DFT results

compound  system  theory  net spin on the atom (in its Voronoi cell) [electrons]
wurtzite GaN  Fe-Mg pair (Fe_Ga–Mg_Ga), charge 0, spin 2, about Cs symmetry, nucleus: Fe with 4 N at 1.85 to 1.93 Å, part of the defect and with the most spin  PBEsol on HSE06 geometries  3.194